DFT results

YO₂ (C2/m), (010)-oriented surface, film thickness 7.4 Å / LAK (remark: doubtful: it includes the strain energy of another functional's geometry) / surface formation energy: 1.53 J/m2
ScMn2Ga4 (I4/mmm), (101) surface, 7.9 Å film / MACE-MPA-0 (machine-learned potential) / surface formation energy: 1.15 J/m2
Ti₂Co₃Ge (P6₃/mmc), (101̄0)-oriented surface, film thickness 8.3 Å / SevenNet-0 (machine-learned potential) / surface formation energy: 2.06 J/m2
InPO4 (I-4), (100) surface, 5.2 Å film / DFT-LDA (remark: doubtful: it includes the strain energy of another functional's geometry) / surface formation energy: 0.35 J/m2
Y₂CuAs₂ (P6₃/mmc), (112̄0)-oriented surface, film thickness 8.1 Å / DFT-LDA (remark: doubtful: it includes the strain energy of another functional's geometry) / surface formation energy: 1.61 J/m2
LaCu₂ (I4₁/amd), (100)-oriented surface, film thickness 11.9 Å / r2SCAN meta-GGA / surface formation energy: 1.14 J/m2
MgOsO₄ (Cmmm), (010)-oriented surface, film thickness 16.2 Å / DFT (PBEsol) / surface formation energy: 0.71 J/m2
Ca₅Pb₃ (P6₃/mcm), (101̄1)-oriented surface, film thickness 13.0 Å / r2SCAN meta-GGA / surface formation energy: 0.63 J/m2
TaIr₄Al₅ (P4/mmm), (101)-oriented surface, film thickness 8.7 Å / r2SCAN meta-GGA / surface formation energy: 2.76 J/m2
Y₂Zn₂Al (P4/mbm), (100)-oriented surface, film thickness 13.8 Å / PET-MAD-S 1.6 (machine-learned potential) / surface formation energy: 1.29 J/m2
LaRuIrB2 (I-4m2), (100) surface, 7.8 Å film / r2SCAN meta-GGA / surface formation energy: 2.17 J/m2
TaW₂Mo₈ (C2/m), (100)-oriented surface, film thickness 11.2 Å / EAM (force field) / surface formation energy: 2.94 J/m2
Sr₂AgZn (Amm2), (010)-oriented surface, film thickness 9.1 Å / PET-OMAD-S (machine-learned potential) / surface formation energy: 0.49 J/m2
PdAgO₂ (C2/m), (100)-oriented surface, film thickness 5.7 Å / r2SCAN meta-GGA / surface formation energy: 1.08 J/m2
SrCa₅S₆ (C2/m), (010)-oriented surface, film thickness 12.1 Å / DFT (PBEsol) / surface formation energy: 1.03 J/m2
B19 TiPd (Pmma), (100)-oriented surface, film thickness 9.1 Å / EAM (force field) / surface formation energy: 1.39 J/m2
Y₂ScGe₂ (P4/mbm), (101)-oriented surface, film thickness 9.1 Å / r2SCAN meta-GGA / surface formation energy: 1.60 J/m2
Zr₂Nb₂CN₃ (R3m), (112̄0)-oriented surface, film thickness 7.9 Å / HSE06 hybrid DFT (remark: doubtful: it includes the strain energy of another functional's geometry) / surface formation energy: 2.73 J/m2
YAgS2 (P-421m), (001) surface, 4.1 Å film / SevenNet-0 (machine-learned potential) / surface formation energy: 0.34 J/m2
Rh₈Ni (I4/mmm), (110)-oriented surface, film thickness 16.9 Å / DFT (PBEsol) / surface formation energy: 2.79 J/m2
ordered Ta₀.₅Nb₀.₅C (I4₁/amd), (001)-oriented surface, film thickness 6.7 Å / PET-OMAD-S (machine-learned potential) / surface formation energy: 1.59 J/m2
PdTl₂ (I4/mcm), (101)-oriented surface, film thickness 4.4 Å / r2SCAN+SOC (remark: doubtful: it includes the strain energy of another functional's geometry) / surface formation energy: 0.57 J/m2
CoSb2-type IrN₂, (010)-oriented surface, film thickness 9.8 Å / MACE-MPA-0+D3(BJ) (machine-learned potential) (remark: doubtful) / surface formation energy: 2.56 J/m2
Ba₃Mg₂ (P4/mmm), (110)-oriented surface, film thickness 9.1 Å / DFT (PBEsol) / surface formation energy: 0.44 J/m2
CoGa₂Al₆ (P6̄2m), (101̄0)-oriented surface, film thickness 5.9 Å / HSE03 (remark: doubtful: it includes the strain energy of another functional's geometry) / surface formation energy: 0.97 J/m2
Ta2Nb5 (I4/mmm), (110) surface, 6.9 Å film / N12 (remark: doubtful: it includes the strain energy of another functional's geometry) / surface formation energy: 2.50 J/m2
Nb₆NiCu (I4/mmm), (100)-oriented surface, film thickness 9.3 Å / WC (remark: doubtful: it includes the strain energy of another functional's geometry) / surface formation energy: 2.42 J/m2
Ti₆CN₃ (P2₁/m), (001)-oriented surface, film thickness 8.3 Å / r2SCAN meta-GGA / surface formation energy: 2.70 J/m2
ZrAu2 (I4/mmm), (100) surface, 8.9 Å film / DFT-LDA (remark: doubtful: it includes the strain energy of another functional's geometry) / surface formation energy: 2.08 J/m2
Fe₃Al (P6₃/mmc), (0001)-oriented surface, film thickness 10.3 Å / PET-OMat-S (machine-learned potential) / surface formation energy: 2.01 J/m2
ordered Mg₀.₂₅Hg₀.₇₅Se₀.₂₅Te₀.₇₅ (R3m), (112̄0)-oriented surface, film thickness 4.5 Å / DFT (PBEsol) / surface formation energy: 0.18 J/m2
MnPdNiGa (I4̄m2), (100)-oriented surface, film thickness 7.6 Å / HISS (remark: doubtful: it includes the strain energy of another functional's geometry) / surface formation energy: 1.47 J/m2